Simulation summary

[DFT (r2SCAN)] ZnMg₃Ba₂Ge₄ (P4̄m2, #115): average imaginary part of the interband relative permittivity (800–2500 nm) = 8.8
[DFT (r2SCAN)] La4IrSn (C2/c): 5s-projected electron count per Sn site in the occupied bands = 1.4, occupied Sn 5s band center relative to the Fermi level = -7.03 eV, 5p-projected electron count per Sn site in the occupied bands = 2.9, occupied Sn 5p band center relative to the Fermi level = -1.72 eV
[DFT (r2SCAN)] W₃Sc₂O₁₂ (P2/c, #13): elastic tensor component C44 = 74.9 GPa, elastic tensor component C55 = 61.3 GPa, elastic tensor component C66 = 30.6 GPa, elastic tensor component C15 = 17.7 GPa, elastic tensor component C25 = -9.3 GPa, elastic tensor component C35 = -8.6 GPa
[DFT (r2SCAN)] Sc2Pt5Ga (Pbam): Ga quadrupolar coupling constant C_Q (absolute value) = 16.0 MHz, highest nuclear quadrupole resonance frequency of gallium = 9.03 MHz
[r2SCAN+rVV10] Sr₈P₅Se (I4̄, #82): intraband plasma frequency = 1.43 eV, square root of the mean-square Fermi velocity = 1.94 ×10⁵ m/s, interconnect figure of merit ρλ = 50.7 ×10⁻¹⁶ Ω m², smallest principal plasma frequency = 1.42 eV, maximum plasma frequency = 1.47 eV, ρλ product along the best axis = 48.4 ×10⁻¹⁶ Ω m²
[r2SCAN+rVV10] SnInCl₃ (R3c, #161): principal EFG component V_zz at the In site = -2.86 ×10²¹ V/m², asymmetry parameter of the electric field gradient at In = 0.00, In quadrupolar coupling constant C_Q (absolute value) = 53.4 MHz, highest nuclear quadrupole resonance frequency of indium = 8.89 MHz, principal EFG component V_zz at the Sn site = -12.7 ×10²¹ V/m², asymmetry parameter of the electric field gradient at Sn = 0.00
[DFT (r2SCAN)] NbNaN₂ (R3̄m, #166): principal EFG component V_zz at the Na site = -1.02 ×10²¹ V/m², asymmetry parameter of the electric field gradient at Na = 0.00, Na quadrupolar coupling constant C_Q (absolute value) = 2.55 MHz, highest nuclear quadrupole resonance frequency of sodium = 1.28 MHz, principal EFG component V_zz at the Nb site = 1.53 ×10²¹ V/m², asymmetry parameter of the electric field gradient at Nb = 0.00
[DFT (r2SCAN)] GaMn₅S₈ (F4̄3m, #216): absorption cross section per particle volume (C_abs/V) for a small sphere immersed in water, 400 to 700 nm = 11 μm²/μm³, absorption cross section per particle volume (C_abs/V) for a small sphere immersed in water, 700 to 1350 nm = 11 μm²/μm³
[DFT (r2SCAN)] In₃Pd₄Sr₂Ge (P4̄m2, #115): volume = 22.7 Å3/atom
[r2SCAN+U shifted to the HSE06 gap] Sn₃CrBa₄O₁₂ (Im3̄m, #229): static index of refraction (electronic only) = 2.07, optical dielectric constant = 4.29, refractive index n (λ = 589 nm) = 2.15, optical absorption edge at 1 μm⁻¹ (direct transitions only) = 2.51 eV, calculated offset of the absorption onset above the band gap = 0.20 eV, optical absorption edge at 10 μm⁻¹ (direct transitions only) = 3.01 eV
[DFT (r2SCAN)] PdY₆P₂Se₃ (C2/m, #12): heat of formation = -1.81 eV per atom
[r2SCAN+U] MnSbF₄ (I4₁/amd, #141) (remark: elastically unstable): elastic tensor component C11 = 176 GPa, elastic tensor component C12 = 86.1 GPa, elastic tensor component C13 = 36.4 GPa, elastic tensor component C33 = 72.0 GPa, elastic tensor component C44 = -14.7 GPa, elastic tensor component C66 = 8.3 GPa
[r2SCAN+rVV10] ordered Ca₃As₁.₅P₀.₅ (P2₁/c, #14): shortest Ca–P distance = 2.76 Å, shortest Ca–As distance = 2.83 Å
[r2SCAN shifted to the HSE06 gap] ZrAg₄S₄ (I4̄2m, #121): calculated offset of the absorption onset above the band gap = 0.63 eV, optical absorption edge at 10 μm⁻¹ (direct transitions only) = 3.58 eV, direct optical absorption coefficient α at λ = 589 nm = 0.00 per μm, ideal solar cell efficiency for a 0.5 μm thick absorber with direct absorption only = 4.5 %
[DFT (r2SCAN)] Zn₂IrMg₂ (C2/c, #15): 5d-projected electron count per Ir site in the occupied bands = 8.7, occupied Ir 5d band center relative to the Fermi level = -2.58 eV, 3d-projected electron count per Zn site in the occupied bands = 10, occupied Zn 3d band center relative to the Fermi level = -7.56 eV
[DFT (r2SCAN)] Pd₂Rh₃Nb₃ (Pmmm, #47): average net Bader charge per Nb atom = 1.15 e, average net Bader charge per Rh atom = -0.66 e, average net Bader charge per Pd atom = -0.73 e